Crystal; Space group; System; Method; DOS within ~0.4 eV of E_F [states/eV per atom]
HfN3TiZr; P3m1; Vac_N^{×} center (next to 3 Hf and 3 Ti), calculated in a cell of 24 atoms; GGA-PBEsol; 0.383
CN2Ti3; P-3m1; -; DFT-LDA; 0.378